Computed values

Q: What does PBEsol ΔSCF on r2SCAN+rVV10 geometries give for an F atom (bonded to W, and to Al of the surface; F-W 2.22 Å, F-surface Al 1.75 Å) of intact adsorbed WF6 on clean α-Al2O3(0001) (adsorbed at a surface density of 0.73 × 10¹⁴ per cm²) (remark: its lab check passed, but had no case like this; partly dissociated, with a bond stretched by over 18%; at best metastable, as a reacted form is lower; a bond of the surface opens)?
A: The core-level F 1s binding energy (from the vacuum level of the adsorbate-free surface, calibrated to one measured line) is 691.23 eV.